DFT results

[r2SCAN+rVV10] C6H8CdClO3P [C2/c]: C46 = -3.1 GPa
[r2SCAN meta-GGA] Ti6BSe2 [P-62m, no. 189]: C11 = 262 GPa, C12 = 121 GPa, C13 = 80.6 GPa, C33 = 276 GPa, C44 = 97.1 GPa